Calculated properties

Within rSCAN, Mg3In2Si3 in Immm (remark: doubtful: it includes the strain energy of another functional's geometry) is found to have a ΔEf of 0.10 eV atom⁻¹.